Simulation summary

InGaZnO$_4$ (amorphous, low density, 5.24 g/cm³), O atom (bonded to 1 In and 2 Zn at 1.83 to 2.11 Å), defect-free, quenched sample 6 by HSE06 on r²SCAN geometries (remark: such values missed their lab check; a learned potential made the glass) → quadrupole coupling C_Q of ¹⁷O 5.36 MHz